r2SCAN run on ferroelectric NbLiO3, Ru interstitial defect (Ru_i) (remark: the spin is unsure; a lower state may be missing; the guest may have taken a host atom's site) finished: local moment on the Ru atom (charge +3, in its PAW sphere) = 0.84 μB
r2SCAN run on Al7InN8 in Cm, Ru incorporated on the Al sublattice (RuAl), ordered-alloy cell, site 4b, N coordination number 4, mean interatomic distance to these N atoms 1.90 Å (remark: the spin is unsure) finished: local moment on the Ru atom (charge +2, in its PAW sphere) = 0.62 μB, local moment on the Ru atom (charge 0, in its PAW sphere) = 0.69 μB, local moment on the Ru atom (charge -2, in its PAW sphere) = 2.19 μB